Calculated properties

At the GGA-PBEsol level, Ge1 Ir1 in Pnma shows a DOS near EF (about ±0.2 eV) of 0.578 states/eV per atom.
According to PBE+D3(BJ), CdI2-type platinum diselenide has a DOS near EF (about ±0.2 eV) of 0.252 states/eV per atom.
At the GGA-PBE level, the (100) face of Pd1 Pt1 Si2 in Pmn21 (3.5 Å film) shows a DOS near EF (about ±0.2 eV) of 0.635 states/eV per atom.
According to GGA-PBE, Co1 Fe2 Ni1 in Cmcm has a DOS near EF (about ±0.2 eV) of 0.855 states/eV per atom, an electron spin polarization in an energy window around EF of -63.74 % and a largest local spin magnetic moment μ_spin of 2.755 μB.
According to DFT-LDA, a two-dimensional (2D) nanosheet of Pd1 S6 Ta2 in C2/m (2 layers) has a DOS near EF (about ±0.2 eV) of 0.157 states/eV per atom.
According to GGA-PBE, the (110) surface of GeNiSi in F-43m (9.8 Å film) has a DOS near EF (about ±0.2 eV) of 0.350 states/eV per atom.
According to r²SCAN, a slab cut parallel to the (11-20) plane of C1 Nb1 Ta1 (about 9 Å thick) has a DOS near EF (about ±0.2 eV) of 0.529 states/eV per atom.
At the GGA-PBE level, Ni2B in I4/mcm shows a DOS near EF (about ±0.2 eV) of 0.607 states/eV per atom.
At the DFT-LDA level, FeCoNi in Imm2 (remark: doubtful) shows a DOS near EF (about ±0.2 eV) of 1.210 states/eV per atom and an electron spin polarization in an energy window around EF of -51.66 %.
According to GGA-PBE, the (100) face of As2 Ba1 Co1 Cu1 in I-4m2 (8.3 Å film) has a DOS near EF (about ±0.2 eV) of 0.714 states/eV per atom, an electron spin polarization in an energy window around EF of -13.22 % and a largest local spin magnetic moment μ_spin of 1.090 μB.
At the GGA-PBEsol level, Hf1 S2 Se2 Sn1 in Cm shows a DOS near EF (about ±0.2 eV) of 0.193 states/eV per atom.
According to GGA-PBE, the (001) face of FeSi-type PtAl (7.3 Å film) has a DOS near EF (about ±0.2 eV) of 0.318 states/eV per atom.
According to DFT-LDA, HfVTe4 in P2/m has a DOS near EF (about ±0.2 eV) of 0.583 states/eV per atom, an electron spin polarization in an energy window around EF of 51.90 % and a largest local spin magnetic moment μ_spin of 1.176 μB.
At the DFT-LDA level, a two-dimensional (2D) nanosheet of niobium diselenide in P63/mmc (3 layers) shows a DOS near EF (about ±0.2 eV) of 0.854 states/eV per atom.
At the GGA-PBEsol level, the (010) surface of HfTiN2 in C2/m (4.6 Å film) shows a DOS near EF (about ±0.2 eV) of 0.624 states/eV per atom.
According to GGA-PBE, the (110) surface of MgLuYAl in F-43m (7.6 Å film) has a DOS near EF (about ±0.2 eV) of 0.714 states/eV per atom.